First-principles data

## NiRhZnGa (F-43m)
DFT-r2SCAN results
Ga 4s electron count per atom (filled states): 1.2
occupied Ga 4s band center relative to the Fermi level: -7.91 eV
Ga 4p electron count per atom (filled states): 2.6
occupied Ga 4p band center relative to the Fermi level: -4.45 eV

## TlCrO4Br (C2/m)
DFT-r2SCAN results
Br 4p electron count per atom (filled states): 5.2
occupied Br 4p band center relative to the valence band maximum: -1.38 eV
O 2p electron count per atom (filled states): 4.7
occupied O 2p band center relative to the valence band maximum: -2.40 eV

## Rb4H2ClF (P2/m)
r2SCAN+rVV10 results
Rb 4p electron count per atom (filled states): 6.0
occupied Rb 4p band center relative to the valence band maximum: -10.43 eV
H 1s electron count per atom (filled states): 1.6
occupied H 1s band center relative to the valence band maximum: -0.37 eV
Cl 3p electron count per atom (filled states): 5.8
occupied Cl 3p band center relative to the valence band maximum: -2.81 eV

## ScNiRuGa (F-43m)
DFT-r2SCAN results
Sc 3d electron count per atom (filled states): 1.9
occupied Sc 3d band center relative to the Fermi level: -2.60 eV
Ni 3d electron count per atom (filled states): 8.8
occupied Ni 3d band center relative to the Fermi level: -2.30 eV
Ru 4d electron count per atom (filled states): 7.6
occupied Ru 4d band center relative to the Fermi level: -2.25 eV

## Y4Rh2IrCu (P4/mmm)
DFT-r2SCAN results
Cu 3d electron count per atom (filled states): 9.7
occupied Cu 3d band center relative to the Fermi level: -3.27 eV

## YMg14Mn (Amm2)
DFT-r2SCAN results
Y 4d electron count per atom (filled states): 3.1
occupied Y 4d band center relative to the Fermi level: -1.28 eV
Mn 3d electron count per atom (filled states): 5.5
occupied Mn 3d band center relative to the Fermi level: -3.65 eV

## C15H14O5 (P-1)
r2SCAN+rVV10 results
C 2p electron count per atom (filled states): 2.7
occupied C 2p band center relative to the valence band maximum: -5.43 eV
H 1s electron count per atom (filled states): 0.6
occupied H 1s band center relative to the valence band maximum: -6.01 eV
O 2p electron count per atom (filled states): 4.3
occupied O 2p band center relative to the valence band maximum: -4.89 eV

## Sr3Ir4Sn4 (I-43m)
DFT-r2SCAN results
Ir 5d electron count per atom (filled states): 8.2
occupied Ir 5d band center relative to the Fermi level: -2.61 eV
Sn 5s electron count per atom (filled states): 1.5
occupied Sn 5s band center relative to the Fermi level: -7.82 eV
Sn 5p electron count per atom (filled states): 3.1
occupied Sn 5p band center relative to the Fermi level: -2.94 eV

## Pu2Rh2In (P4/mbm)
DFT-r2SCAN results
Pu 6d electron count per atom (filled states): 2.4
occupied Pu 6d band center relative to the Fermi level: -2.68 eV
Pu 5f electron count per atom (filled states): 5.3
occupied Pu 5f band center relative to the Fermi level: -1.24 eV
Rh 4d electron count per atom (filled states): 8.3
occupied Rh 4d band center relative to the Fermi level: -2.60 eV

## Cs3ScCl6 (C2/c)
r2SCAN+rVV10 results
Cs 5p electron count per atom (filled states): 6.0
occupied Cs 5p band center relative to the valence band maximum: -5.95 eV
Sc 3d electron count per atom (filled states): 1.5
Cl 3p electron count per atom (filled states): 5.6
occupied Cl 3p band center relative to the valence band maximum: -1.04 eV

## K2Zn3S4 (Ibam)
DFT-r2SCAN results
K 3p electron count per atom (filled states): 6.0
occupied K 3p band center relative to the valence band maximum: -13.32 eV
Zn 3d electron count per atom (filled states): 10
occupied Zn 3d band center relative to the valence band maximum: -5.92 eV
S 3p electron count per atom (filled states): 5.3
occupied S 3p band center relative to the valence band maximum: -1.85 eV

## C10H9N3O2 (P21)
r2SCAN+rVV10 results
C 2p electron count per atom (filled states): 2.7
occupied C 2p band center relative to the valence band maximum: -4.42 eV
H 1s electron count per atom (filled states): 0.7
occupied H 1s band center relative to the valence band maximum: -5.57 eV
O 2p electron count per atom (filled states): 4.7
occupied O 2p band center relative to the valence band maximum: -3.12 eV

## NbMo3 (P4/mmm)
DFT-r2SCAN results
Nb 4d electron count per atom (filled states): 4.2
occupied Nb 4d band center relative to the Fermi level: -2.49 eV
Mo 4d electron count per atom (filled states): 5.2
occupied Mo 4d band center relative to the Fermi level: -2.54 eV

## Sc3Zr3In2 (Pmmm)
DFT-r2SCAN results
Sc 3d electron count per atom (filled states): 1.8
occupied Sc 3d band center relative to the Fermi level: -1.29 eV
Zr 4d electron count per atom (filled states): 3.2
occupied Zr 4d band center relative to the Fermi level: -1.34 eV
In 5s electron count per atom (filled states): 1.2
occupied In 5s band center relative to the Fermi level: -6.14 eV

## WCoSi (Pnma)
DFT-r2SCAN results
W 5d electron count per atom (filled states): 5.1
occupied W 5d band center relative to the Fermi level: -3.47 eV
Co 3d electron count per atom (filled states): 8.0
occupied Co 3d band center relative to the Fermi level: -2.42 eV
Si 3p electron count per atom (filled states): 3.0
occupied Si 3p band center relative to the Fermi level: -4.95 eV

## Y6ZnTe3S2 (C2/m)
r2SCAN+rVV10 results
Y 4d electron count per atom (filled states): 2.2
occupied Y 4d band center relative to the Fermi level: -2.92 eV
Zn 3d electron count per atom (filled states): 9.9
occupied Zn 3d band center relative to the Fermi level: -7.18 eV
Te 5s electron count per atom (filled states): 1.6
occupied Te 5s band center relative to the Fermi level: -12.50 eV

## BaCu2GeSeS3 (P1)
DFT-r2SCAN results
Ge 4p electron count per atom (filled states): 2.2
Se 4p electron count per atom (filled states): 4.8
occupied Se 4p band center relative to the valence band maximum: -3.39 eV
S 3p electron count per atom (filled states): 4.9
occupied S 3p band center relative to the valence band maximum: -3.75 eV

## Mn5Rh6Ge (Immm)
DFT-r2SCAN results
Mn 3d electron count per atom (filled states): 5.5
occupied Mn 3d band center relative to the Fermi level: -2.77 eV
Rh 4d electron count per atom (filled states): 8.5
occupied Rh 4d band center relative to the Fermi level: -2.71 eV
Ge 4s electron count per atom (filled states): 1.4
occupied Ge 4s band center relative to the Fermi level: -9.72 eV

## Sc6GeSe2S3 (C2/m)
DFT-r2SCAN results
Se 4p electron count per atom (filled states): 4.8
occupied Se 4p band center relative to the Fermi level: -4.88 eV
S 3p electron count per atom (filled states): 4.8
occupied S 3p band center relative to the Fermi level: -5.57 eV

## C20H20Cl4CuN14 (P-1)
r2SCAN+rVV10 results
Cu 3d electron count per atom (filled states): 9.3
occupied Cu 3d band center relative to the valence band maximum: -2.25 eV
C 2p electron count per atom (filled states): 2.6
occupied C 2p band center relative to the valence band maximum: -5.64 eV
N 2p electron count per atom (filled states): 3.3
occupied N 2p band center relative to the valence band maximum: -4.77 eV

## La2Pd4InGe3 (P-4m2)
DFT-r2SCAN results
La 5d electron count per atom (filled states): 2.0
occupied La 5d band center relative to the Fermi level: -2.40 eV
La 4f electron count per atom (filled states): 0.2
occupied La 4f band center relative to the Fermi level: -1.95 eV
Pd 4d electron count per atom (filled states): 9.2
occupied Pd 4d band center relative to the Fermi level: -3.49 eV

## NaMgCl3 (R-3)
DFT-r2SCAN results
Cl 3p electron count per atom (filled states): 5.8
occupied Cl 3p band center relative to the valence band maximum: -1.07 eV

## Ag2PbMnBr8 (P2/m)
r2SCAN+U+rVV10 results
Ag 4d electron count per atom (filled states): 9.7
occupied Ag 4d band center relative to the Fermi level: -3.10 eV
Pb 6s electron count per atom (filled states): 1.9
occupied Pb 6s band center relative to the Fermi level: -6.82 eV
Pb 6p electron count per atom (filled states): 1.5
Mn 3d electron count per atom (filled states): 5.2

## RhIr2Sn4 (R-3m)
DFT-r2SCAN results
Sn 5p electron count per atom (filled states): 2.5
occupied Sn 5p band center relative to the Fermi level: -3.62 eV